Within PBEsol, FrLi2AgS2 (space group C2/m) (remark: doubtful: the cell and its end members may not have kept one structure) is found to have an energy of mixing from FrLi3S2 and FrAg3S2 in the P-3m1 structure of -21.19 meV/atom.